Ag₂GeTeS₂ (space group Cc, no. 9) was studied in r2SCAN+rVV10, where its magnetic moment equals 0.0 μ_B/atom. Mn₂Li₂Si₂O₇ (space group Ama2, no. 40) was studied in r2SCAN+U+rVV10, where its magnetic moment equals 0.0 μ_B/atom. GaBa₂GeN (space group P2₁/m, no. 11) was studied in r2SCAN+rVV10, where its magnetic moment equals 0.0 μ_B/atom. ordered HgSe₀.₇₅S₀.₂₅ (space group P4̄m2, no. 115) was studied in r2SCAN, where its magnetic moment equals 0.0 μ_B/atom. the zinc aluminum rhodium oxide Zn₃AlRhO₆ (space group R3m, no. 160) was studied in r2SCAN, where its magnetic moment equals 0.0 μ_B/atom. Dy2O2Te (space group I4/mmm) was studied in HSE06 (remark: 4f moments left out), where its magnetic moment equals 0.0 μ_B/atom. Within r2SCAN, ScSn₂ intermetallic (space group Cmcm, no. 63) is found to have a magnetic moment of 0.0 μ_B/atom. the niobium nickel silicide NbNiSi₂ (space group P4/nmm, no. 129) was studied in r2SCAN (remark: the magnetic order is undecided), where its magnetic moment equals 0.0 μ_B/atom. InAl7N8 (space group Cm) was studied in HSE06, where its magnetic moment equals 0.0 μ_B/atom. diamond cubic Si (space group Fd-3m) was studied in r2SCAN, where its magnetic moment equals 0.0 μ_B/atom. Within r2SCAN, the barium thulium oxide Ba₃Tm₄O₉ (space group R3, no. 146) (remark: 4f moments left out) is found to have a magnetic moment of 0.0 μ_B/atom. Within rev-vdW-DF2, SrCaAl2Si2N6 (space group P1) is found to have a magnetic moment of 0.0 μ_B/atom. TiCu₃Al₂ intermetallic (space group P6₃/mmc, no. 194) was studied in r2SCAN, where its magnetic moment equals 0.0 μ_B/atom. the lanthanum platinum arsenide La₂Pt₈As (space group Amm2, no. 38) was studied in r2SCAN, where its magnetic moment equals 0.0 μ_B/atom. Within vdW-DF-cx, SnSbTe3 (space group P21/m) is found to have a magnetic moment of 0.0 μ_B/atom. Within r2SCAN, CaY2Te4 (space group C2/m) is found to have a magnetic moment of 0.0 μ_B/atom.